Calculated properties

formula  functional  remark  log10(kf/s⁻¹) at 200 °C, per site at unit coverages  log10(kf/s⁻¹) at 300 °C, per site at unit coverages  log10(kf/s⁻¹) at 400 °C, per site at unit coverages  log10 of the backward rate constant in site⁻¹ s⁻¹ at 300 °C and unit coverages
step TaH(CH3)3Cl* + H* → Ta(CH3)3Cl* + H2* on Al3Ta(110) with Al termination  harmonic transition-state theory on optB88-vdW//rev-vdW-DF2  the same calculation in rev-vdW-DF2 missed its lab check on barriers; the saddle is only one stage's, and another may be higher; DFT didn't follow the whole path  3.1  4.9  6.1  1.4